Computed values

RPBE//rev-vdW-DF2 predicts that CCHCHCHCHC(a) → CHCHCHCHC(a) + C(a) on the iridium (111) surface (remark: not checked against measurements) has a ΔE_rxn (species adsorbed separately) of 0.15 eV.

RPBE//rev-vdW-DF2 predicts that the reaction CH3O* → CH3* + O* on Mo(321) (remark: not checked against measurements) has a ΔE_rxn (species adsorbed separately) of -1.22 eV.

rev-vdW-DF2 gives hfac ligand decomposition on Ru(0001) (hfac* → CF3C(O)CC(CF3)O* + H*) (hfac: hexafluoroacetylacetonate) (remark: not checked against measurements) a ΔE_rxn (species adsorbed separately) of 0.02 eV.

r²SCAN+rVV10 predicts that the reaction O-H* + HfCl4 → O-HfCl3* + HCl at a full inhibitor layer of trimethoxy(propyl)silane (bound by Si(nPr)(OMe)3 + H* → SiC5H13O2* + CH4O; 2.8 per nm²) on amorphous SiO2 with 4.1 OH/nm² (1.45 nm² cell) (remark: not checked against measurements; one patch of a glass that a learned potential made; the slab has a lower form) has an energy change of reaction from isolated reactants to adsorbed products of -0.14 eV.

optB88-vdW//r²SCAN+rVV10 predicts that the reaction [C11H19O2]* + HfCl4 → Cl* + [C11H19O2]HfCl3* at a full inhibitor layer of 2,2,6,6-tetramethyl-3,5-heptanedione (enol) (bound by Hthd + OH* → C11H19O2* + H2O; 1.7 per nm²) on amorphous HfO2 with 6.7 OH/nm² (1.19 nm² cell) (remark: not checked against measurements; in the adsorbed product the ligand only bridges to the surface; one patch of a glass that a learned potential made) has an energy change of reaction from isolated reactants to adsorbed products of -1.00 eV.

rev-vdW-DF2 gives the reaction CN* → C* + N* on Al/Ir-terminated IrAl(110) (remark: not checked against measurements) a ΔE_rxn (species adsorbed separately) of 1.18 eV.

HSE06-D3(BJ)//r²SCAN+rVV10 gives the reaction N-SiH2Cl* + N2H4 → N-SiH2(NHNH2)* + HCl (co-reactant's ligand exchange; following N-H* + SiH2Cl2 → N-SiH2Cl* + HCl; the grafted Si is bonded to one NH of the surface) on β-Si3N4(0001) with 6.0 NH2 and 6.0 NH per nm² (1.50 nm² cell) (remark: not checked against measurements; other bonds change too) an energy of the separated products relative to the separated reactants of 0.53 eV, a reaction energy ΔE, separated reactants → adsorbed products (before desorption) of -0.58 eV and a desorption energy of the gaseous product of 1.11 eV.

r²SCAN+rVV10//rev-vdW-DF2 gives the surface step CH3C(O)O* + O* → CH2C(O)O* + OH* on the (111) face of rhodium (remark: not checked against measurements; the slab's lower magnetic state isn't used) a ΔE_rxn (species adsorbed separately) of 0.52 eV.

rev-vdW-DF2 predicts that the dissociation of adsorbed TiH(NH)F into adsorbed Ti(NH)F and H on the N/Ti-terminated TiN(100) surface (remark: this method puts whole depositions too far uphill) has a ΔE_rxn (species adsorbed separately) of 1.04 eV.